cadmium (I4/mmm), (001) surface plane, 13.0 Å thick
functional: r2SCAN meta-GGA
avg. NN distance rNN: 2.955 Å
separation of the film's two opposite outermost atomic planes: 11.57 Å
minimum distance between any two atoms: 2.890 Å

MoSi4W (C2/m)
functional: DFT (PBEsol)
cell parameter a: 8.447 Å
unit cell dimension b: 3.196 Å
c: 6.392 Å
conventional unit-cell parameter β: 112.2 °

Si6TaW2 (C2/m), (100) surface plane, 11.9 Å thick
functional: r2SCAN meta-GGA
surface energy: 2.4 J m⁻²

CoIr (R-3m), (11-20) surface plane, 6.5 Å thick
functional: DFT (PBE)
remark: doubtful: it includes the strain energy of another functional's geometry
surface energy: 2.9 J m⁻²